First-principles data

Within HSE, a Crᵢ center in 2H-AlN (net charge: +3, number of unpaired electrons: 3) is found to have a distance from Cr to N (the nearest N) of 1.93 Å, a stretching force constant between Cr and N (the nearest N) of 10.8 eV/Å², a distance from Cr to N (the 2nd to 3rd nearest N) of 2.07 Å, a stretching force constant between Cr and N (the 2nd to 3rd nearest N) of 4.1 eV/Å², a distance from Cr to N (the 4th to 5th nearest N) of 2.15 Å and a stretching force constant between Cr and N (the 4th to 5th nearest N) of 1.7 eV/Å².